Calculations on the reaction N-H* + MoOCl4 → N-MoCl4(OH)* on (101)-oriented α-cristobalite SiO2 capped with 4.9 NH2 per nm² of surface (1.63 nm² cell) with rev-vdW-DF2//r²SCAN+rVV10 (remark: not checked against measurements; includes a surface proton's move; other bonds change too; the slab has a lower form; the surface is metastable, as it has a lower form) yield a reaction energy from the separated reactants to the adsorbed products of 0.20 eV.
With optB88-vdW//r²SCAN+rVV10, we obtain for tris(cyclopentadienyl)lanthanum adsorbed on a full inhibitor layer of (dimethylamino)trimethylsilane (bound by SiMe3(NMe2) + H* → SiC3H9* + C2H7N; 2.5 per nm²) on a-HfO2 with an OH site density of 6.7 sites/nm² (1.19 nm² cell) (remark: not checked against measurements; one patch of a glass that a learned potential made) a molecular E_ads, negative for exothermic adsorption of -1.37 eV.
With transition-state theory on r²SCAN+rVV10, we obtain for the reaction Ta(NtBu)(NMe2)3 → Ta(NtBu)(NMe2)2* + NMe2* (Ta(NtBu)(NMe2)3 = (tert-butylimido)tris(dimethylamido)tantalum) at a full inhibitor layer of aniline (bound by aniline → C6H6N* + ½ H2; 2.7 per nm²) on bare tungsten(110) (1.48 nm² cell, gas at 10 Pa) (remark: not checked against measurements; the inhibitors move aside, over an unknown barrier; with estimated vibrations) a log10(ν / s⁻¹) of the reaction out of the adsorbed state at 250 °C of 9.1 and a log k (base 10, k in s⁻¹) for the surface reaction from the adsorbed state at 250 °C of -3.8.
With transition-state theory on rev-vdW-DF2//r²SCAN+rVV10, we obtain for the reaction O-H* + Ru(C6H6)(chd) → O-Ru(C6H6)(chd·H)* (Ru(C6H6)(chd) = (benzene)(1,3-cyclohexadiene)ruthenium) on TiN(111) covered by a complete O layer continuing the N sublattice, with H on one third of the O atoms (0.93 nm² cell, gas at 10 Pa) (remark: this method missed its lab check on sticking probabilities; a lower path may exist; the product can fall back, so it assumes a further step that takes 1 s; the saddle may be that of another motion) a base-10 logarithm of the per-site net rate in s⁻¹ at 150 °C, assuming no competing reactions of -12.4, a base-10 logarithm of the per-site net rate in s⁻¹ at 250 °C, assuming no competing reactions of -12.8, a base-10 logarithm of the per-site net rate in s⁻¹ at 350 °C, assuming no competing reactions of -13.1 and a base-10 logarithm of the per-site net rate in s⁻¹ at 450 °C, assuming no competing reactions of -13.3.
With transition-state theory on rev-vdW-DF2//r²SCAN+rVV10, we obtain for the reaction Ru(EtCp)2 → C14H17Ru* + H* (by C-H scission; Ru(EtCp)2 = bis(ethylcyclopentadienyl)ruthenium) at a full inhibitor layer of thiophene (bound by thiophene → C4H3S* + ½ H2; 4.7 per nm²), less one molecule per cell, on bare copper(111) (1.48 nm² cell, gas at 10 Pa) (remark: not checked against measurements; with estimated vibrations) an Arrhenius activation energy at 250 °C, relative to the adsorbed state of 1.75 eV, a log k (base 10, k in s⁻¹) for the surface reaction from the adsorbed state at 250 °C of -3.0, a log k_b (base 10, backward reaction, s⁻¹) at 250 °C of 6.4 and a log10 of the reactive sticking coefficient at 250 °C of -14.4.
With HSE06-D3(BJ)//r²SCAN+rVV10, we obtain for the reaction F* + Hf(MeCp)2Me(OMe) → OMe* + Hf(MeCp)2MeF (Hf(MeCp)2Me(OMe) = methoxo(methyl)bis(methylcyclopentadienyl)hafnium) on Al2O3 (amorphous, 7.2 surface F per nm²) (2.22 nm² cell) (remark: not checked against measurements; one patch of a glass that a learned potential made; the slab has a lower form) a reaction energy from the separated reactants to the adsorbed products of -1.46 eV, an overall reaction energy, separated reactants to separated products of -0.07 eV and an energy of desorption of the volatile product of 1.39 eV.
With transition-state theory on optB88-vdW//r²SCAN+rVV10, we obtain for HfCl4 adsorbed on a full inhibitor layer of benzenethiol (bound by PhSH → C6H5S* + ½ H2; 1.9 per nm²), less one molecule per cell, on bare ruthenium(0001) (1.57 nm² cell) (remark: not checked against measurements; with estimated vibrations) an Arrhenius activation energy for molecular desorption (250 °C) of 2.52 eV, a decadic logarithm of the molecular desorption rate constant in s⁻¹ at 150 °C of -12.4, a decadic logarithm of the molecular desorption rate constant in s⁻¹ at 250 °C of -6.7 and a decadic logarithm of the molecular desorption rate constant in s⁻¹ at 350 °C of -2.8.
With transition-state theory on r²SCAN+rVV10, we obtain for the reaction Ru(tmm)(CO)3 → Ru(tmm)(CO)2* + CO (Ru(tmm)(CO)3 = tricarbonyl(trimethylenemethane)ruthenium) at a full inhibitor layer of pinacolborane (bound by HBpin + H* → BC6H12O2* + H2; 1.7 per nm²), less one molecule per cell, on a-Si3N4 with 4.3 NH2/nm² and 4.3 NH/nm² (1.16 nm² cell, gas at 10 Pa) (remark: not checked against measurements; its edge-sharing tetrahedra may be unusually reactive; one patch of a glass that a learned potential made; the slab has a lower form; with estimated vibrations) a −k_B d ln k_des/d(1/T) of the gaseous product at 250 °C of 0.26 eV, a log10(ν_des / s⁻¹) of the gaseous product at 250 °C of 14.2 and a log10 k in s⁻¹ for the product desorption step at 250 °C of 11.8.
Calculations on the reaction MoO2Cl2 → MoO2Cl* + Cl* at a full inhibitor layer of aniline (bound by aniline → C6H6N* + ½ H2; 3.0 per nm²) on bare Rh(111) (0.99 nm² cell, gas at 10 Pa) with transition-state theory on rev-vdW-DF2//r²SCAN+rVV10 (remark: not checked against measurements; its electronic state is in doubt; r2SCAN+rVV10's magnetism here may be an artefact; with estimated vibrations) yield a log k (base 10, k in s⁻¹) for the surface reaction from the adsorbed state at 400 °C of 6.8.
Calculations on the reaction MoO2(acac)* + H2 → MoHO(OH)(acac)* on hydroxylated monoclinic ZrO2(-111), with 4.5 bridging OH per nm², carrying the product of O-H* + MoO2(acac)2 → O-MoO2(acac)* + Hacac (1.33 nm² cell, gas at 10 Pa) with transition-state theory on ωB97M-V//r²SCAN+rVV10 (remark: not checked against measurements; the product can fall back, so it assumes a further step that takes 1 s; with estimated vibrations) yield a base-10 logarithm of the per-site net rate in s⁻¹ at 150 °C, assuming no competing reactions of -15.5, a base-10 logarithm of the per-site net rate in s⁻¹ at 250 °C, assuming no competing reactions of -14.6, a base-10 logarithm of the per-site net rate in s⁻¹ at 350 °C, assuming no competing reactions of -14.1 and a base-10 logarithm of the per-site net rate in s⁻¹ at 450 °C, assuming no competing reactions of -13.7.
With optB88-vdW//r²SCAN+rVV10, we obtain for the reaction MoO2Cl2 → MoO2Cl* + Cl* at a full inhibitor layer of iodoethane (bound by EtI → C2H5* + I*; 2.6 per nm²) on bare molybdenum(110) (1.54 nm² cell) (remark: not checked against measurements; a higher saddle may lie on the way; from a constrained structure, not a true saddle; the inhibitors move aside, over an unknown barrier) a TS energy relative to separated reactants of -2.45 eV.